DFT results

| formula | symmetry | theory | volume [Å³ per atom] |
|---|---|---|---|
| Zn3AlAsSe3 | C2221 | DFT-r2SCAN | 23.1 |
| BaBi2Ru8O24 | R-3 | r2SCAN+rVV10 | 13.2 |
| LiNi2TiSi2O8 | Pc | r2SCAN+U | 10.2 |
| Al7TiV7BO28 | P1 | DFT-HSE06 | 11.0 |
| Ag2CuAsSe4 | I-4 | r2SCAN+rVV10 | 23.9 |
| GdAl2 | Fd-3m | DFT-r2SCAN | 20.4 |
| K2Ni4CuSn3 | I4/mmm | r2SCAN+rVV10 | 22.7 |
| CsTa14Si14N35 | P-6 | DFT-r2SCAN | 13.1 |
| PdV2F12 | P21 | r2SCAN+U+rVV10 | 12.4 |
| Y17Zr2N21 | P4mm | DFT-r2SCAN | 14.7 |
| Na3Ga3Sb4O12 | I-43d | DFT-r2SCAN | 18.5 |
| Zr2B3Bi | P-3m1 | r2SCAN+rVV10 | 14.6 |